First-principles data

Calculations on MgZnO2 (magnesium zinc oxide) (P-4m2) with rigid-ion Morse (force field) yield an alloy formation enthalpy from the F-43m parent compounds ZnO and MgO of -0.207 meV atom⁻¹.